| compound | symmetry | case | method | magnetic moment per atom [μ_B/atom] |
|---|---|---|---|---|
| La2FeCuGe2 | P-6m2 | - | PBEsol | 0.4 |
| FeRh2In | P4/mmm | P4/mmm ordered phase, 67% dissimilar pairs | PBEsol | 1.0 |